Computed values

Within HSE06 hybrid DFT, a B–Mg defect pair (B_Al–Mg_Al) in AlN (charge 0, spin 1/2, about Cs symmetry, nucleus: Al with 4 N at 1.84 to 1.89 Å, 1.89 Å from the atom with the most spin, mean of 2 alike) (remark: the isotropic part lacks core polarization) is found to have a ²⁷Al principal hyperfine constant Aii (smallest in magnitude) of -24.8 MHz, a principal ²⁷Al hyperfine coupling of second-largest magnitude of -27.9 MHz and a principal ²⁷Al hyperfine coupling of largest magnitude of -28.6 MHz. Within HSE06 hybrid DFT, a Hf–Mg defect pair (Hf_Al–Mg_Al) in θ-Al₂O₃ [C2/m] (charge -1, spin 1/2, on the Al site with 6 O at a mean 1.93 Å and the Al site with 6 O at a mean 1.93 Å, about C1 symmetry, nucleus: Al with 6 O at 1.82 to 1.94 Å, 3.04 Å from the atom with the most spin) (remark: the isotropic part lacks core polarization) is found to have a ²⁷Al principal hyperfine constant Aii (smallest in magnitude) of 66.3 MHz, a principal ²⁷Al hyperfine coupling of second-largest magnitude of 66.8 MHz and a principal ²⁷Al hyperfine coupling of largest magnitude of 71.6 MHz.